Calculated properties

When the removal of one surface atom as H2O(g) on rearranged form of fluorinated α-Al2O3(1-102), with terminal F and bridging F, after adsorbing 4.9 HF per nm² (surface unit cell of 1.22 nm²) is calculated with r2SCAN+rVV10 (remark: not checked against measurements; a rebuilt layer, which a real surface needn't reach; an upper bound), the minimum removal energy over the sites sampled, any ligands coming from the surface is 2.11 eV. We ran r2SCAN+rVV10 on one triplet O2 molecule in amorphous HfO2 (at one cell's lowest site, centred 1.98 Å from the nearest atom of the undisturbed glass, closest contact O to O 2.16 Å, at rest) (remark: a learned potential made the glass; the search can miss sites where the gas takes an electron or reacts; the gas is partly an ion, which semilocal DFT favours; some of the gas's spin passes to the glass) and found that its largest harmonic wavenumber of the guest species with the host immobilized is 1310 1/cm, its rigid-host harmonic frequency ω of guest mode 2 (in descending order of frequency) is 450 1/cm, its 3rd highest harmonic eigenfrequency of the guest with the glass immobilised is 330 1/cm, its 4th highest harmonic vibrational wavenumber of the guest in the rigid glass is 270 1/cm, its 5th highest harmonic vibrational wavenumber of the guest in the rigid glass is 240 1/cm and its 6th highest harmonic vibrational wavenumber of the guest in the rigid glass is 210 1/cm. We ran transition-state theory on r2SCAN+rVV10 on the etch step (*Ge)(*Si)(*SiH)Ge(OH) + H2O(g) + H2O(g) → (*Ge)(*SiH)Ge(OH)2 + *SiH + H2O(g) (H2O breaking the Ge-Si back bond, with a second H2O as the proton's relay) on (2×1) Si0.5Ge0.5(100) with one hydrogen atom chemisorbed on each atom of the surface dimers (Ge bound before reaction to one O (1.81 Å), two Si (2.40 and 2.48 Å) and another Ge (2.45 Å), of which the 2.40 Å bond breaks, 1.22 nm² in-plane cell) (remark: this method missed its lab check on barriers; one random arrangement of the alloy) and found that its log10(k/s⁻¹) for barrier crossing from the adsorbed state at 25 °C is -19.8, its log10(k/s⁻¹) for barrier crossing from the adsorbed state at 250 °C is -6.5 and its log10(k/s⁻¹) for barrier crossing from the adsorbed state at 600 °C is 0.6. When a Ga atom (bonded to 4 O; 2.41 Å from the defect) at an O vacancy (charge +2; the missing O was bonded to 1 In, 1 Ga and 2 Zn; nearest metals Zn at 1.9 Å, Zn at 2.2 Å, Ga at 2.4 Å, In at 2.6 Å and Zn at 3.1 Å) in In-Ga-Zn oxide (amorphous, 5:1:6 metal atomic ratio) is calculated with LAK on r2SCAN geometries (remark: such values missed their lab check; a learned potential made the glass), the ⁷¹Ga quadrupolar coupling constant C_Q is 11.8 MHz.